Simulation summary

formula & case & theory & remark & result \\
\hline
oxygen-containing Σ = 3 (111)[1$\bar{1}$0] symmetrical tilt (coherent twin) boundary in face-centred cubic Cu & segregant areal density 1.51 nm^-2 & DFT (PBEsol) & the same calculation in r2SCAN missed its lab check & impurity segregation energy at its preferred segregation site, relative to its preferred site in bulk copper (negative if bound) -0.09 eV \\
Al diffusion along the coincidence interface of Cu(111) with N-terminated TiN(111) & matched at 4:3 surface cells, rotated by 30°, TiN strained by -2.4% and -2.4% & DFT (r2SCAN) & this method missed its lab check; an idealized interface & energy change on segregation from the lowest-energy site in bulk Cu (negative if energetically favourable) -0.50 eV \\